First-principles data

clean C54-TiSi2(001), surface Ti atom (bonded to 8 Si, and to Cl and Ta of the adsorbate; level with the adsorbate-free surface's top heavy atom; one of 2 alike) beside intact adsorbed TaCl5, surface concentration Γ = 0.64 nm⁻² by r2SCAN ΔSCF on r2SCAN+rVV10 geometries (remark: its lab check passed, but had no case like this; the thin slab distorts; the surface is metastable, as it has a lower form; its calibration, in a metal, may not carry over; at best metastable, as a reacted form is lower) => core-level Ti 2p3/2 binding energy (from the Fermi level, calibrated to one measured line) 453.97 eV
clean TiN(100), surface Ti atom (bonded to 5 N, and to 2 N of the adsorbate; 0.2 Å above the adsorbate-free surface's top heavy atom) beside intact adsorbed N2O, surface concentration Γ = 0.86 nm⁻² by RPBE ΔSCF on r2SCAN+rVV10 geometries (remark: its lab check passed, but had no case like this; its calibration, in a metal, may not carry over; at best metastable, as a reacted form is lower) => core-level Ti 2p3/2 binding energy (from the Fermi level, calibrated to one measured line) 455.02 eV
fluorinated anatase TiO2(001), with 4.7 terminal F per nm², surface Ti atom (bonded to 5 O; 1.6 Å below the surface's top heavy atom; one of 3 alike) by PBEsol ΔSCF on r2SCAN+rVV10 geometries (remark: its lab check passed, but had no case like this; the real surface's full reconstruction is left out; its calibration, in a metal, may not carry over; less sure for a transition metal in a compound) => core-level Ti 2p3/2 binding energy (from the vacuum level, calibrated to one measured line) 463.75 eV
monoclinic HfO2(010) between TiN(001) electrodes, Ti atom (bonded to 1 C at 2.03 Å and 5 N at 2.06 to 2.25 Å; bonded to the added C; in the electrode's outer plane) at C on O's site (2.2 Å into the monoclinic HfO2(010) from the electrode's outer plane) in a stack by r2SCAN ΔSCF (remark: atoms' shifts narrowly missed their lab check; one small model of the interface; the stack has a lower, rebuilt form; includes a wider rearrangement of the stack) => core-level Ti 2p3/2 binding energy (from the Fermi level, calibrated to one measured line) 455.40 eV, core-level Ti 2p binding-energy shift (relative to the mean line inside the electrode without the defect) 0.31 eV
OH-terminated amorphous InGaZnO4 (6.9 OH nm⁻²), Ti atom (bonded to 4 Cl, and to O of the surface) of intact adsorbed TiCl4, surface concentration Γ = 0.86 nm⁻² by PBEsol ΔSCF on r2SCAN+rVV10 geometries (remark: its lab check passed, but had no case like this; one small patch, and a learned potential made the glass; the surface is metastable, as it has a lower form; its calibration, in a metal, may not carry over; a bond of the surface opens; less sure, as electrons probably drifted into a level that the hole pulls down; less sure for a transition metal in a compound) => core-level Ti 2p3/2 binding energy (from the vacuum level of the adsorbate-free surface, calibrated to one measured line) 462.00 eV
TiN(001)/a-Al2O3/TiN(001) MIM structure with 5.2 added oxygen atoms per nm², Ti atom (bonded to 5 N at 2.05 to 2.16 Å; 2.2 Å from the defect's centre; 4.3 Å into the electrode from the electrode's outer plane) at an N vacancy (4.3 Å into the electrode from the electrode's outer plane) in a stack by r2SCAN ΔSCF (remark: atoms' shifts narrowly missed their lab check; one small model of the interface; the stack has a lower, rebuilt form) => core-level Ti 2p3/2 binding energy (from the Fermi level, calibrated to one measured line) 454.76 eV, core-level Ti 2p binding-energy shift (relative to the mean line inside the electrode without the defect) -0.28 eV
metal-insulator-metal stack (amorphous HfO2, Ti3AlC(001) electrodes), Ti atom (bonded to 1 O at 2.00 Å, 1 C at 2.09 Å and 4 Al at 2.74 to 3.05 Å; in the electrode's outer plane) in a stack by LAK ΔSCF on r2SCAN geometries (remark: atoms' shifts narrowly missed their lab check; one small model of the interface; the stack's own moments are left out) => core-level Ti 2p3/2 binding energy (from the Fermi level, calibrated to one measured line) 454.14 eV, core-level Ti 2p binding-energy shift (relative to the mean line inside the electrode) -0.03 eV
bare Mo(110), Ti atom (in Cl3Ti; bonded to 3 Cl, and to 3 Mo of the surface) of the adsorbed product of the step TiCl4 → TiCl3* + Cl*, coverage 0.89 per nm² by RPBE ΔSCF on r2SCAN+rVV10 geometries (remark: its lab check passed, but had no case like this; its calibration, in a metal, may not carry over; the product may have lower forms; less sure for a transition metal in a compound) => core-level Ti 2p3/2 binding energy (from the Fermi level, calibrated to one measured line) 454.11 eV
TiN(111)/orthorhombic Hf0.5Zr0.5O2/TiN(111) stack with 5.6 additional O atoms per nm², Ti atom (bonded to 3 N at 2.08 to 2.09 Å and 2 O at 2.17 to 2.29 Å; 3.5 Å from the defect's centre; in the electrode's outer plane that the polarization points towards) at F on O's site (2.0 Å into the orthorhombic Hf0.5Zr0.5O2 from the electrode's outer plane that the polarization points towards) in a stack by PBEsol ΔSCF on r2SCAN geometries (remark: atoms' shifts narrowly missed their lab check; one small model of the interface; the oxide has a head-to-head domain wall) => core-level Ti 2p3/2 binding energy (from the Fermi level, calibrated to one measured line) 455.13 eV, core-level Ti 2p binding-energy shift (relative to the mean line inside the electrode without the defect) -0.47 eV, initial-state part of the Ti 2p shift (relative to the mean line inside the electrode without the defect) -0.32 eV, final-state (screening) part of the Ti 2p shift (relative to the mean line inside the electrode without the defect) -0.15 eV